ordered TiSe$_{0.5}$S$_{1.5}$, two-dimensional crystal
functional: DFT (PBE)
remark: doubtful: the cell and its end members may not have kept one structure
energy of mixing from TiS2 and TiSe2 as such sheets: -4.619 meV/atom